DFT results

Crystal  Symmetry  Theory  Shear modulus [GPa]  Young's modulus [GPa]
Sc4Cu7Be  P-3m1  r2SCAN  51  132
LiAcMo6Se6S2  P1  r²SCAN+rVV10  43  110
IrSiTe  Fdd2  r²SCAN+rVV10  96  238
BaB5C2N2H3  Pc  r2SCAN  64  158
Ba2EuZn2  Cmcm  r2SCAN  10  24
Gd5IrSb4  I4/m  r²SCAN+rVV10  39  100
TaGaAs  P4/nmm  r2SCAN  88  223
RbNa2Pd3P2  R-3m  r2SCAN  25  62
CsKCa6Si2As2  R3m  r2SCAN  15  36
1T-VS2  -  r²SCAN+D4  30  72
LaNiSi2  Cmcm  r2SCAN  71  177
BaLaHOF2  R-3m  r²SCAN+rVV10  35  91
Mg14FeCrO16  Pmmm  r²SCAN+U  118  286
Ag2ZnSiO4  Pc  r2SCAN  18  52
Ta2W2C3N  Cmm2  r2SCAN  241  593
NiSc6S6  R-3  r2SCAN  52  127